Simulation summary

revPBE predicts that the (11-20) surface of wurtzite GaSb (P63mc) (4.4 Å film) (remark: doubtful: it includes the strain energy of another functional's geometry) has a surface energy per unit area of 0.3 J m-2.
PBEsol predicts that the alpha-CdSO4(100) surface (t_film = 6.5 Å) has a surface energy per unit area of 0.4 J m-2.
r2SCAN predicts that the (001) surface of YSc2N3 (Cmcm) (7.0 Å film) has a surface energy per unit area of 1.2 J m-2.
PBEsol+D3(BJ) gives the orthorhombic InGa2P2As(010) surface (Imm2) (t_film = 4.0 Å) (remark: doubtful: it includes the strain energy of another functional's geometry) a surface energy per unit area of 0.8 J m-2.